Simulation summary

With PBE0-D3(BJ)//ωB97X-D3(BJ), we obtain for dissociative electron capture by gaseous RhCl(PF₃) to give Rh(PF₃) + Cl⁻ (remark: not checked against measurements; a ground state's spin is unsure) a thermochemical threshold at 0 K of -0.27 eV. With PBE0-D3(BJ)//ωB97X-D3(BJ), we obtain for the gas-phase dissociative ionization e⁻ + MoF2(NH2) → MoF(NH2) + F⁺ + 2 e⁻ (remark: not checked against measurements) a thermochemical threshold at 0 K of 22.82 eV. Calculations on the F⁻ + GeH₂F⁺ ion-pair channel of gas-phase GeH₂F₂ under electron impact with PBE0-D3(BJ)//ωB97X-D3(BJ) (remark: not checked against measurements) yield a thermochemical threshold at 0 K of 10.43 eV. With ωB97M-V//ωB97X-D3(BJ), we obtain for the gas-phase dissociative ionization e⁻ + SiMe(OSiH3) → SiMe⁺ + SiH3O + 2 e⁻ (remark: not checked against measurements) a thermochemical threshold at 0 K of 12.21 eV. Calculations on the gas-phase dissociative electron attachment e⁻ + Nb(vinyl)Cl4 → Nb(vinyl)Cl3⁻ + Cl with PBE0-D3(BJ)//ωB97X-D3(BJ) (remark: not checked against measurements) yield a thermochemical threshold at 0 K of 0.89 eV. Calculations on the gas-phase dissociative ionization e⁻ + GaMe3(CO) → GaMe3 + CO⁺ + 2 e⁻ with B2GP-PLYP-D3(BJ)//ωB97X-D3(BJ) (remark: not checked against measurements) yield a thermochemical threshold at 0 K of 14.22 eV. With PBE0-D3(BJ)//ωB97X-D3(BJ), we obtain for the F⁻ + ReO₂F⁺ ion-pair channel of gas-phase ReO₂F₂ under electron impact (remark: not checked against measurements) a thermochemical threshold at 0 K of 11.14 eV. With B2GP-PLYP-D3(BJ)//ωB97X-D3(BJ), we obtain for the gas-phase dissociative electron attachment e⁻ + Fe(acac) → Fe + acac⁻ (acac: acetylacetonato) (remark: not checked against measurements; a ground state's spin is unsure) a thermochemical threshold at 0 K of 0.65 eV. With r2SCAN-D4//ωB97X-D3(BJ), we obtain for the gas-phase dissociative electron attachment e⁻ + InH(OMe) → InH + OCH3⁻ (remark: not checked against measurements) a thermochemical threshold at 0 K of 0.48 eV. With B2GP-PLYP-D3(BJ)//ωB97X-D3(BJ), we obtain for dissociative electron attachment to gas-phase Pt(CO)₂(PH₃) producing Pt(CO)(PH₃)⁻ and CO (remark: not checked against measurements) a thermochemical threshold at 0 K of 0.95 eV. With ωB97M-V//ωB97X-D3(BJ), we obtain for the dissociative (e,2e) ionization of gas-phase WCl₃(NH₂) to NH₂⁺ and neutral WCl₃ (remark: not checked against measurements) a thermochemical threshold at 0 K of 14.70 eV. With r2SCAN-D4//ωB97X-D3(BJ), we obtain for the gas-phase dissociative ionization e⁻ + StBu → (CH3)2CS⁺ + CH3 + 2 e⁻ (parent molecule: tert-butanethiyl radical) (remark: not checked against measurements) a thermochemical threshold at 0 K of 9.50 eV. Calculations on the gas-phase dissociative ionization e⁻ + AlMe2Cl → AlMeCl + CH3⁺ + 2 e⁻ with PBE0-D3(BJ)//ωB97X-D3(BJ) (remark: not checked against measurements) yield a thermochemical threshold at 0 K of 13.38 eV. Calculations on the gas-phase electron-impact dissociative ionization e + CoF(CO) → Co(CO)⁺ + F + 2e with r2SCAN-D4//ωB97X-D3(BJ) (remark: not checked against measurements) yield a thermochemical threshold at 0 K of 12.85 eV. Calculations on the gas-phase ion-pair formation e⁻ + VO(OiPr) → VO⁻ + OiPr⁺ (rearranged) + e⁻ with B2GP-PLYP-D3(BJ)//ωB97X-D3(BJ) (remark: not checked against measurements; spin-contaminated) yield a thermochemical threshold at 0 K of 8.71 eV. With ωB97M-V//ωB97X-D3(BJ), we obtain for dissociative electron capture by gaseous CH₂Cl₂ to give CHCl₂ + H⁻ (remark: not checked against measurements) a thermochemical threshold at 0 K of 3.28 eV.